DFT results

Q: What does HSE06 on r²SCAN geometries give for an O atom (bonded to 3 Ga; 2.84 Å from the defect) at interstitial H (charge -1; as a hydroxyl; nearest metals Ga at 2.5 Å, Ga at 2.8 Å, Ga at 2.8 Å, Ga at 2.8 Å and Zn at 3.2 Å) in amorphous Ga-Zn-O with Ga:Zn = 5:1 (remark: such values missed their lab check; a learned potential made the glass; metals trap two of the electrons)?
A: The C_Q (e²qQ/h) of ¹⁷O is 5.73 MHz.